First-principles data

Formula; Space group; Case; Functional; Remark; Result
NiSi(010) (clean surface, Pnma indexing, b = shortest axis); -; "surface Ni atom (bonded to 4 Si, and to N of the adsorbate; 0.3 Å above the adsorbate-free surface's top heavy atom) beside reacted Ta(NMe2)5 (split into C8H24N4Ta (on Ni and Si) and C2H6N (on Ni and Si)), coverage 0.44 per nm²"; RPBE ΔSCF on r²SCAN+rVV10 geometries; "its lab check passed, but had no case like this; the thin slab distorts; the surface is metastable, as it has a lower form; other products may be lower"; Ni 2p3/2 binding energy shift relative to the substrate peak -0.88 eV
free-standing (101) slab of polar orthorhombic (Pca21) HfO₂ with 8 cation layers; -; polar axis c, with 1 × (NH2⁻ added on the positive face and H⁺ added on the negative face) per 36 Å² cell; LDA on r²SCAN+rVV10 geometries; "not checked against measurements; the bare film is only metastable"; E(products) − E(reactants) per pair of charges put on the faces when the bare slab takes up NH₃ -2.993 eV
H at an interstitial site in amorphous In-Sn-Zn oxide (In:Sn:Zn = 3:1:2 at. ratio); -; 18 sampled sites that can trap electrons, Fermi level at the conduction band minimum; HISS; "a learned potential made the glass; not checked against measurements"; fraction of sites for which q = +1 is the stable charge state 100 %
non-crystalline MgSiO₃; -; reaction Mg-O + NH3 → Mg-NH2 + H-O of one molecule with one Mg-O bond, at one 2.19 Å bond picked as typical, with the attacked Mg bonded to 6 O, and the leaving O to 1 Si and 3 Mg at angles of 90°, 90° and 99° to the bond, in the product; r²SCAN+rVV10; "a learned potential made the glass; other bonds change too"; "Bader charge on the attacked Mg atom 1.71 e; QTAIM charge of the leaving O atom -1.50 e; Bader charge q of the N from the incoming molecule -1.55 e; q_Bader(transferred H) 0.64 e"
CH₂C + O → CHC + OH reaction with all species adsorbed on Rh(100); -; -; rev-vdW-DF2; this method missed its lab check; E_act vs. separately adsorbed reactants 0.88 eV
Ge(111):H with one H per top Ge; -; "etch step (*Ge)2GeI2 + I2(g) → (*Ge)GeI3 + *GeI (I2 breaking the Ge-Ge back bond; once the site has reacted with 1 HI), 1.25 nm² cell"; RPBE//r²SCAN+rVV10; "r2SCAN+rVV10 missed its lab check on barriers; a ligand bridges two atoms, which the equation doesn't show; a lower path may exist; other bonds change too"; reverse barrier 0.80 eV
unmodified RuAl (110) surface; -; ordered monolayer of the thiol C4H10S (R-SH → RS* + ½ H2, R = butyl), 5.32 molecules per nm², 2 per cell; rev-vdW-DF2; "this kind of calculation missed its lab check; r2SCAN+rVV10's magnetism here may be an artefact"; height of the monolayer's topmost atom above that of the uncoated surface, excluding hydrogen atoms 6.7 Å
Al₇N₈Sc; Cm, No. 8; Gd substitutional on Al, an ordered alloy, on the 2a site with 4 N neighbours at a mean 1.91 Å, in the growth that favours it most, with chemical potentials relative to the elements of -2.62 eV for Gd and -2.23 eV for Al; r²SCAN with HSE06 band edges; "the host itself is unstable; the chemical potentials are unsure; not converged with the cell's size; the guest's 4f shell is frozen; not checked against measurements"; "E_f(q = 0, EF = E_VBM) 1.70 eV; E_f(q = -1, EF = E_VBM) 7.09 eV; E_f(q = -2, EF = E_VBM) 12.85 eV; formation energy (EF = Eg/2) 1.70 eV"
Si0.5Ge0.5(100), with OH on each dimer's Si and H on its Ge, on alternate sides of the row; -; "band of the bend of OH bonded to Si (mixed with the Si-O stretch of OH bonded to Si; motion of the slab's own bonds; 2 modes per cell) at the reacting site after the step O-H* + SiMe3(NMe2) → O-SiMe3* + HNMe2, 1.2 nm² cell"; rev-vdW-DF2; "one random arrangement of the alloy; the product may have lower forms"; harmonic vibrational frequency (intensity-weighted average) 867 cm^-1
aqueous reaction Si(NH₂)(OH)₂-NH₂ + F⁻ + NH₄⁺ (Si–N cleavage, silicon nitride cluster model); -; 3 further explicit waters, etchant at 1 mol/L, its parts already together, associative path; ωB97M-V/SMD//B3LYP-D4; this method missed its lab check; "complexation free energy at 25 °C (reactant complex minus separated reactants) 24.0 kJ mol⁻¹; Gibbs free energy change at 25 °C from the separated reactants to transition state 1 (Si-F bond-forming step) 40.9 kJ mol⁻¹; relative Gibbs energy of intermediate 1 (adduct, 25 °C, separated reactants = 0) 28.4 kJ mol⁻¹; Gibbs free energy of the second intermediate (adduct) relative to the separated reactants at 25 °C -18.2 kJ mol⁻¹; Gibbs energy ΔG of the Si–N bond-breaking transition state TS3 at 25 °C referenced to infinitely separated reactants 1.7 kJ mol⁻¹; relative free energy of the product complex (PC) at 25 °C, with the sum of the isolated reactants set to zero -55.2 kJ mol⁻¹"
hydroxyl-covered (0001) face of alpha-Al₂O₃ with 15.3 bridged OH groups/nm²; -; gain peak (mostly the O-H stretch of OH bonded to two Al) in the infrared difference spectrum (after less before, reacting groups only, field normal to the surface, 20 cm-1 line width) of the step O-H* + (O)2HfCl2* → (O)3HfCl* + HCl (earlier: HfCl4 binds at O-H and loses Cl as HCl, then the grafted group loses Cl as HCl to another O-H), 1.4 nm² cell; r²SCAN+rVV10; "such values missed their lab check in r2SCAN+rVV10; the product may have lower forms"; harmonic vibrational wavenumber ν̃ 3828 cm^-1
splitting of surface-bound Ti(CH₃)Cl₃ into surface-bound Ti(CH₃)Cl₂ and one chlorine adatom on the silicon/titanium-terminated (131) face of C54 TiSi₂ (a-axis shortest, c-axis longest); -; -; harmonic transition-state theory on optB88-vdW//rev-vdW-DF2; "the same calculation in rev-vdW-DF2 missed its lab check on barriers; the barrier may be too low, as DFT didn't follow the whole path; it probably has a faster way to split"; "log10(kf/s⁻¹) at 200 °C 11.1; log10(kf/s⁻¹) at 300 °C 11.4; log10(kf/s⁻¹) at 400 °C 11.6; log10 of the reverse rate coefficient in s⁻¹ per surface site at 300 °C, for unit coverages of the reacting species 1.4; log10 of the reactive sticking probability at 300 °C 0.0"
quartz (O₂Si); P3₂21, No. 154; C substitutional on O paired with a vacancy on the O sublattice, net spin 1 μB at charge +3 and 0 μB at charge +2, in a metastable form at charge +2; HSE06 hybrid DFT; "one charge is never the lowest (negative U); the pair isn't bound at some charges; an unsure charge correction"; "generalized coordinate change ΔQ, charge states +3/+2 9.96 amu^½ Å; maximum ionic displacement between the +3 and +2 charge states 1.00 Å"
surface reaction ZrBr₄* + AlCl₂* → AlBrCl₂* + ZrBr₃* on an Al-terminated (110) slab of D0_23 ZrAl₃; -; -; optB88-vdW//rev-vdW-DF2; the same calculation in rev-vdW-DF2 missed its lab check; E_act vs. separately adsorbed reactants 0.66 eV
clean Pt(111) surface; -; "C atom (in C9H15Pt; bonded to 3 H and Pt; 5.8 Å above the adsorbate-free surface's top heavy atom; one of 2 alike) of the adsorbed product of the step Pt(MeCp)Me3 → C9H15Pt* + H* (Pt(MeCp)Me3 dissociates at a C-H bond of the ring's methyl), coverage 0.94 per nm²"; r²SCAN ΔSCF on r²SCAN+rVV10 geometries; "not checked against measurements; the program warned about the relaxation's electronic state; the product may have lower forms; a charge-transfer final state, so the main line may lie higher"; "C 1s BE shift (adsorbate-free surface WF added, ref. C bonded to 3 H and Pt in MeCpPtMe3 gas) 0.41 eV; final-state (screening) part of the C 1s shift (relative to C bonded to 3 H and Pt in gaseous Pt(MeCp)Me3, after adding the adsorbate-free surface's work function) -2.20 eV"
As dangling bond (backed by one Al, one Ga and one In) near the interface of Al₂O₃ on As-terminated In₀.₅Ga₀.₅As(001); -; 1.0 Å into the In0.5Ga0.5As from interface 2, the lower As-terminated (001) face of In0.5Ga0.5As against Al2O3, total charge 0, reaction: As• + H2O → As-OH + H; RPBE; "one path at one site in one model; a route with other bond changes is lower; the released atom ends up bonded, not free; an end point may not be fully relaxed; more than one step, with one saddle converged; the path dips below its start; HSE06 and r2SCAN have different tops; not checked against measurements"; activation energy of the forward reaction 1.62 eV
amorphous Ta3N5; -; reaction Ta-N + NH3 → Ta-NH2 + H-N of one molecule with one Ta-N bond, at one 1.97 Å bond picked for a low transition state, with the attacked Ta bonded to 5 N, and the leaving N to 3 Ta at angles of 100° and 135° to the bond; r²SCAN+rVV10; "this method missed its lab check on reaction energies; a learned potential made the glass; other bonds change too; the search is unsure in glasses with a metal; the attacked bond doesn't fully break"; net reaction energy E_rxn (reference: molecule in vacuum and empty glass matrix, negative values favorable) -0.26 eV
F-covered GaN(0001) having three F atoms for each four uppermost Ga; -; reaction Ga* + F* + H2(g) → GaH* + HF(g) at a top Ga atom (originally bonded to 3 N and 3 F), 1.40 nm² cell; HSE06-D3(BJ)//r²SCAN+rVV10; "not checked against measurements; the polar slab has an unscreened field"; reaction energy of the ligand's uptake 0.66 eV
bare m-ZrO₂(-111) surface; -; "Cl atom (bonded to Ta, and to Zr of the surface; one of 2 alike) of intact adsorbed TaCl5, coverage 0.75 per nm²"; r²SCAN+rVV10; -; "d(Cl–Ta) 2.48 Å; chlorine–zirconium bond distance to the surface 2.72 Å; vertical distance above the highest heavy atom of the adsorbate-free surface 1.5 Å"
reaction Ni(CH₂CHCH₂)₂* → Ni(CH₂CHCH₂)* + CH₂CHCH₂* on Si-terminated NiSi₂(111) precovered with 2.6 N(CH₃)₂ per nm²; -; 1.15 nm² cell; harmonic transition-state theory on optB88-vdW//rev-vdW-DF2; "the same calculation in rev-vdW-DF2 missed its lab check on clean surfaces' barriers; may be too fast, as any rise to the separated fragments isn't counted"; "log10(kf/s⁻¹) at 200 °C 9.6; log10(kf/s⁻¹) at 300 °C 10.3; log10(kf/s⁻¹) at 400 °C 10.7; log10 of the probability of reaction per impinging gas molecule at 300 °C, provided the layer does not block it 0.0"
tetragonal rutile O₂Sn; -; Os substitutional on Sn, in its lowest form at each charge; DD-r²SCAN; not checked against measurements; "relaxation volume in charge state +2 with the Fermi level at the valence band maximum -5.0 Å^3; relaxation volume in charge state +2 with the Fermi level at the conduction band minimum 12.2 Å^3; biaxial strain coefficient of the formation energy ((001) plane, tensile strain positive) in charge state +2, Fermi energy at the valence-band maximum 147 meV/%; dE_f/dε (uniaxial stress ∥ [100], tensile ε > 0, q = +2, EF = E_VBM) 29 meV/%"
NW; Pm-3m, No. 221; Cl at an interstitial site, Cl takes a site of N and pushes that atom out, under 1 bar of Cl2, if no compound forms; r²SCAN+rVV10 on rescaled r²SCAN geometries; "not checked against measurements; the lowest interstitial has a host atom off its site, which may take a high barrier to reach; in the undisturbed crystal it would dissolve less, bind to vacancies much more strongly and perhaps move faster"; "log10 of the chlorine solubility (atoms per host atom) at 100 °C -43.0; log10 of the chlorine solubility (atoms per host atom) at 400 °C -25.7; log10 of the chlorine solubility (atoms per host atom) at 800 °C -17.6"
t-ZrO₂ (101) slab in vacuum (P42/nmc, 6 cation layers); -; indexed on a 3.6 × 3.6 × 5.2 Å cell, with 2 H2O taken up on each face, doped with 2 Gd for Zr and 1 O vacancy per 45 Å² cell, dopants in the middle layers; r²SCAN+rVV10; not checked against measurements; "dopant-induced mean bond-vector change of cation layer 1 (counted from each surface and averaged over both faces) 0.08 Å; dopant-induced mean bond-vector change of cation layer 2 (counted from each surface and averaged over both faces) 0.25 Å; dopant-induced mean bond-vector change of cation layer 3 (counted from each surface and averaged over both faces) 0.23 Å"
[Cu(C₁₀H₁₃N₂O₈)]− in water; -; "distorted octahedral, doublet, ligand bound by 2 amine N and 4 carboxyl O, protonated at carboxyl O; ligand, in any protonation state: ethylenediaminetetraacetate"; ωB97M-V/SMD//B3LYP-D4 with no outer waters; -; "minimum WBI of the Cu–O bonds to the ligand's carboxyl donor atoms 0.04; highest Wiberg bond index for coordination of the ligand's carboxyl oxygen to copper 0.20; minimum Cu–N(amine) Wiberg bond order 0.18; highest Wiberg bond order from Cu to the ligand's amine N 0.22"
bare Al(111) surface; -; ordered monolayer of the alkyne C6H10 (R-C≡CH → RCC* + ½ H2, R = butyl), 4.84 molecules per nm², 1 per cell; rev-vdW-DF2; "not checked against measurements; a thicker slab binds a little more weakly"; "energy change per molecule on reaction of the gas with the uncoated surface (negative if energy is released) -0.76 eV; grafting energy per unit area from the vapour onto the ungrafted surface (negative = favourable) -3.7 eV/nm²"
amorphous In-Zn mixed oxide with a molar In-to-Zn ratio of 2:1; -; "In atom (bonded to 6 O; to 5 O without the defect; 2.53 Å from the defect) at an O vacancy holding two H (charge +2; as one H on metal and a hydroxyl; the missing O was bonded to 3 In and 1 Zn; nearest metals In at 2.1 Å, In at 2.1 Å, In at 2.6 Å, Zn at 2.9 Å and In at 3.2 Å)"; r2SCAN meta-GGA; "such values missed their lab check, which had only other elements; a learned potential made the glass; the sign means little, as η is near 1"; "¹¹⁵In quadrupolar coupling constant C_Q -213 MHz; EFG asymmetry parameter η 0.98"
a W vacancy near the interface of amorphous Al2O3 on monolayer WSe2; -; 3.2 Å into the monolayer WSe2 from interface 2, at a site bonded to 6 Se; TASK; "one site in one model; one charge is only metastable; includes a wider rearrangement of the stack; the carrier is trapped on other atoms nearby; not converged with the cell's size; a broken-symmetry spin state; the same calculation in HSE06 missed its lab check"; energy separation from the monolayer WSe₂ VBM up to the (-3/-4) transition level 2.09 eV
WO(NH₂)₃Cl···NH₃ precursor complex on the gas-phase protolysis pathway to WO(NH₂)₄ + HCl; -; singlet; ωB97X-D3(BJ); -; "distance between the H and Cl atoms that become bonded in the reaction 2.88 Å; MBO(H–Cl) for the bond formed during the reaction 0.00"
aqueous [Hf(C6H5O3)(OH)(H2O)4]²⁺; -; "pentagonal bipyramidal, singlet, ligand bound by 1 carbonyl O and 1 phenolic O; ligand, in any protonation state: maltolate"; B3LYP-D4/C-PCM with no outer waters; -; maximum harmonic frequency ω_max 3904 cm^-1
gaseous InFI; -; name: fluoroiodoindium; binary-encounter-Bethe (BEB) theory on G0W0 levels//ωB97X-D3(BJ); not checked against measurements; E(σ_max) for electron-impact ionization 70 eV
[Sb(OH)₃](aq) + C₁₀H₁₆N₂O₈ ⇌ [Sb(C₁₀H₁₃N₂O₈)](aq) + 3 H₂O; -; ligand, in any protonation state: ethylenediaminetetraacetate; PBE0-D3(BJ)/SMD//B3LYP-D4 with 12 explicit outer waters; not checked against measurements, and ωB97M-V/SMD's mean absolute error on binding constants is 2.5 log units; log Keq at 25 °C 8.4
AlN; -; Y substitutional on Al paired with interstitial N, charge 0, spin 1/2, about Cs symmetry, nucleus: N with 4 Al at 1.88 to 1.91 Å, 2.79 Å from the atom with the most spin, mean of 2 alike; HSE06 hybrid DFT; -; "¹⁴N principal hyperfine coupling constant (smallest in magnitude) 4.03 MHz; ¹⁴N A-tensor eigenvalue of intermediate magnitude 4.08 MHz; ¹⁴N hyperfine A-tensor eigenvalue with the largest absolute value 8.67 MHz; core-polarization contribution to the ¹⁴N isotropic hyperfine coupling constant -1.34 MHz"